Computed values

compound	system	theory	remark	result
interstitial N at the (114)[1-10] symmetric tilt grain boundary in C11b WSi2	one solute atom per 0.82 nm²	DFT (PBEsol)	not checked against measurements	Rice-Wang change in the work of separation per solute atom (negative if embrittling) (solute at its most stable site on either fracture surface) -1.90 eV
Pt-doped Σ3 (112)[1$\bar{1}$0] symmetric tilt grain boundary of fcc Rh	areal solute density 1/0.71 nm⁻²	DFT (PBEsol)	only its sign in r2SCAN was checked against measurements	Rice-Wang change in the work of separation per solute atom (negative if embrittling) (solute left where the cleavage finds it) -0.17 eV
P impurity at the coincidence-matched Cu(111)/bilayer-graphene heterointerface	1 solute per 0.66 nm², 12:13 surface-cell coincidence, twist 16.1°, graphene strain -1.5% and -1.5%	r²SCAN+rVV10	the same calculation in r2SCAN missed its lab check; an idealized interface, with no sites tried inside the graphene	Rice-Wang change in the work of separation per solute atom (negative if embrittling) (solute on the Cu fracture surface) -0.03 eV; change in the work of separation per area (solute on the Cu fracture surface) -0.01 J/m²
Ti substituting for Al at the coincidence interface of Al3Sc(111) with Ti-terminated TiN(111)	one impurity atom per 0.87 nm², near-coincidence match of 1:4 surface cells, in-plane rotation 0°, misfit accommodated by straining TiN -3.4% and -3.4%	RPBE	the same calculation in r2SCAN missed its lab check; an idealized interface, with no sites tried inside the TiN; the conductor would break within itself first	Rice-Wang change in the work of separation per solute atom (negative if embrittling) (solute on the Al3Sc fracture surface) 0.07 eV
Na at the bcc Mo Σ5 (210)[001] symmetric tilt GB	areal solute density 1/0.89 nm⁻²	RPBE	only its sign in r2SCAN was checked against measurements	Rice-Wang change in the work of separation per solute atom (negative if embrittling) (solute at its most stable site on either fracture surface) -3.27 eV
La-doped Cu(111)/bcc Ta(110) coincidence interface	one impurity atom per 0.78 nm², near-coincidence match of 14:10 surface cells, in-plane rotation 10.2°, misfit accommodated by straining the tantalum 3.1% and -2.7%	RPBE	the same calculation in r2SCAN missed its lab check; an idealized interface, with no sites tried inside the Ta; the conductor would break within itself first	Rice-Wang change in the work of separation per solute atom (negative if embrittling) (solute on the Cu fracture surface) -1.53 eV
Ta segregant at the O-terminated Ir(111)/SiO$_2$(0001) coincidence interface (SiO$_2$ as α-quartz)	one impurity atom per 0.83 nm², near-coincidence match of 13:4 surface cells, in-plane rotation 13.9°, misfit accommodated by straining SiO$_2$ -0.4% and -0.4%	DFT (r2SCAN)	this method missed its lab check; an idealized interface, with no sites tried inside the SiO2; the partner has distorted; may depend strongly on the coverage; the fracture surfaces are metastable; the bare oxygen-rich face may have a lower form	Rice-Wang change in the work of separation per solute atom (negative if embrittling) (solute on the Ir fracture surface) 1.90 eV; change in the work of separation per area (solute on the Ir fracture surface) 0.37 J/m²
Ni substituted for Al at the (211) twin boundary of θ-phase CuAl$_2$	areal solute density 1/0.74 nm⁻²	DFT (r2SCAN)	not checked against measurements	Rice-Wang change in the work of separation per solute atom (negative if embrittling) (solute at its most stable site on either fracture surface) 0.00 eV; change in the work of separation per area (solute at its most stable site on either fracture surface) 0.00 J/m²; free-surface segregation energy from a substitutional site in bulk CuAl2 (negative if bound) (solute at its most stable site on either fracture surface) -0.76 eV